DFT results

| Compound | Symmetry | Functional | Hole effective mass along [110] [m_0] |
|---|---|---|---|
| ZnFe2V3O11 | #2 | r2SCAN+U | 7.7 |